DFT results

Formula; Space group; Case; Theory; Remark; Result
rhombohedral Al1 Bi1 O6 Zn2; R3; -1% biaxial strain in the (11-20) plane; r²SCAN; -; mean atomic volume 10.7 Å³/atom
monoclinic Al4 Ti3 W1; C2; -; LDA; doubtful: it includes the strain energy of another functional's geometry; E_f -0.25 eV atom⁻¹
Hf2WAg; P4/mmm; -; GGA-PBEsol; -; "stiffness matrix element C13 117.7 GPa; stiffness matrix element C33 159.4 GPa; stiffness matrix element C44 69.53 GPa; direction-averaged ωp 4.803 eV; bare in-plane plasma frequency ωp,ab 4.782 eV; ωp ∥ c 4.845 eV"
orthorhombic Pd1 V1; Pmma; -; GGA-PBEsol; -; "unit-cell edge length a 4.322 Å; lattice parameter b 2.652 Å; unit-cell parameter c 4.760 Å; ρ_calc 9.577 g cm⁻³; avg. NN distance rNN 2.643 Å; d_min(Pd–first shell) 2.643 Å"